DFT results

* Sr₂Pt₃ZnSi₄ (#115), neutral silicon monovacancy (V_{Si}), 2g site at (0, 0.5, 0.87), under Si-rich conditions: DFT-r2SCAN E_form 1.36 eV
* ordered Sr₀.₈Ca₀.₂O (#87), neutral strontium monovacancy (V_{Sr}), Sr-rich limit: DFT-r2SCAN E_form 8.31 eV
* inverse perovskite Dy₃InN, neutral dysprosium monovacancy (V_{Dy}), Dy-rich limit: DFT-r2SCAN E_form 1.90 eV
* BaNi₆B₄ (#164), neutral barium monovacancy (V_{Ba}), Ba-rich limit: DFT-r2SCAN (remark: Another defect let the crystal relax to a form that is 40 meV per atom lower, so the crystal is unstable at 0 K, and these numbers are for the undistorted form) E_form 3.29 eV
* covellite copper monosulfide (#194), neutral sulfur monovacancy (V_{S}), lattice site 4e, (x, y, z) = (0, 0, 0.06), at the S-rich chemical potential: DFT-r2SCAN E_form 1.74 eV
* BaPTe₃ (#14), neutral barium monovacancy (V_{Ba}), Ba-rich limit: r²SCAN+rVV10 E_form 6.63 eV
* SrBi2O6 (P-31m), neutral O vacancy, O-rich: DFT-r2SCAN E_form 1.90 eV
* Ca3Ga4O9 (Cmm2), neutral Ga vacancy, site 8f at 0.11 0.09 0.51, Ga-rich: DFT-r2SCAN E_form 7.58 eV
* Na2Ba2UO2S4 (P-1), neutral S vacancy, site 2i at 0.32 0.66 0.82, S-rich: DFT-r2SCAN E_form 2.15 eV
* GdCuO2 (P63/mmc), neutral Gd vacancy, Gd-rich: DFT-r2SCAN E_form 10.92 eV
* Ti₃Sn₇O₂₀ (#65), neutral tin monovacancy (V_{Sn}), Sn-rich growth conditions, 4l position at fractional coordinates 0, 0.5, 0.1: DFT-r2SCAN E_form 10.40 eV
* lanthanum oxytelluride (La₂O₂Te) (#139), neutral lanthanum monovacancy (V_{La}), La-rich limit: DFT-r2SCAN E_form 9.61 eV
* Sr-åkermanite (Sr2MgSi2O7) (P-421m), neutral Sr vacancy, Sr-rich: DFT-r2SCAN E_form 11.15 eV
* alpha-BaZn₂As₂, neutral zinc monovacancy (V_{Zn}), 4c position, (x, y, z) = (0.1, 0.25, 0.05), zinc-rich environment: DFT-r2SCAN E_form 1.16 eV
* Sn7GeO16 (Immm), neutral O vacancy, site 4f at 0.21 0.5 0, O-rich: DFT-r2SCAN E_form 4.04 eV
* Heusler Co2TiSn (Fm-3m), neutral Ti vacancy, Ti-rich: DFT-r2SCAN (remark: ends as Co on Ti's site beside a vacancy of Co) E_form 3.23 eV
* Ba₂ZrTiO₆ (#225), neutral titanium monovacancy (V_{Ti}), Ti-rich limit: DFT-r2SCAN E_form 15.32 eV
* TiRhSi (#62), neutral titanium monovacancy (V_{Ti}), Ti-rich limit: DFT-r2SCAN E_form 3.34 eV
* Ag₂Cr₂TiSe₆ (#162), neutral titanium monovacancy (V_{Ti}), Ti-rich limit: DFT-r2SCAN E_form 5.02 eV
* Y8SiTe3Se3 (R-3m), neutral Si vacancy, Si-rich: r²SCAN+rVV10 E_form 3.74 eV
* MoNiP₈ (#163), neutral nickel monovacancy (V_{Ni}), Ni-rich limit: DFT-r2SCAN E_form 3.97 eV
* ordered SiSe₀.₅S₁.₅ (#8), neutral selenium monovacancy (V_{Se}), Se-rich limit: r²SCAN+rVV10 E_form 2.14 eV
* CuAuSn (I4/mmm), neutral Sn vacancy, Sn-rich: DFT-r2SCAN (remark: ends as Au on Sn's site beside a vacancy of Au) E_form 1.09 eV
* rankinite (tricalcium disilicate), neutral calcium monovacancy (V_{Ca}), lattice site 4e, (x, y, z) = (0.29, 0.56, 0.01), at the Ca-rich chemical potential: DFT-r2SCAN E_form 10.35 eV